Simulation summary

Mo2 Rh1 Ti2 in I4/mmm, hafnium on the molybdenum site, 1 out of 10 by HSE06 -> DOS near EF (about ±0.4 eV) 0.387 states/eV per atom
pyrite-type PbO2 in Pa-3, Ge substituting for Pb, 12.5% Ge by HSE06 -> calculated energy gap between occupied and unoccupied states 0.195 eV, calculated widest DOS gap near the Fermi level EF 0.204 eV [experiment: undoped PbO2 (β, P42/mnm): optical gap = 1.7 eV]
Mo1 Rh2 in Cmcm, neutral vacant molybdenum site, Rh-rich limit, 36-atom supercell by SevenNet-0 (machine-learned potential) -> defect formation energy 1.53 eV
Ag1 Fe1 Sc2 in P4/mmm, neutral silver self-interstitial, cell size N_atoms = 32 by r2SCAN -> maximum host-atom displacement Δr_max 1.193 angstrom
Cs2MoOBr5 in I4mm, (100) surface, 7.5 Å film by PBEsol -> ionization potential (IP) 5.40 eV
Ir4 Mn1 Si3 Y2 in P-4m2 by PBEsol (remark: not the ground state) -> DOS near EF (about ±0.4 eV) 0.598 states/eV per atom, electron spin polarization in an energy window around EF -10.46 %, maximum spin magnetic moment on a single atom 1.711 μB
Mg1 Se7 Zn6 in R3m by r2SCAN -> a 4.031 angstrom, lattice constant c 69.29 angstrom
Hg1 S8 Sn2 Tl4 Zn1 in P2 by SCAN+rVV10 -> effective mass of electrons 0.79 m_0
Nb4AlC2As in P-6m2, (11-20) surface, 4.8 Å film by AM05 (remark: doubtful: it includes the strain energy of another functional's geometry) -> surface energy per unit area 2.61 J m⁻²
N2 Ta1 W1 in Cmc2_1, hafnium on the tantalum site, 1 out of 8 by r2SCAN -> a 5.744 angstrom, unit-cell parameter b 5.811 angstrom, lattice constant c 5.041 angstrom, average distance from the dopant site to its 6 nearest neighbors 2.234 angstrom, ΔV/V (per-atom volumes) 0.492 %
Ga1 Nb1 Zn2 in P4/mmm, neutral gallium on the niobium site, 32-atom supercell, referenced to the pure elements by r2SCAN+SOC -> defect formation energy 2.81 eV
nickel titanate in R3c, antimony on the nickel site, 1 out of 8 by r2SCAN+rVV10 (remark: not the ground state) -> calculated widest DOS gap near the Fermi level EF 1.522 eV, calculated energy gap between occupied and unoccupied states 0.000 eV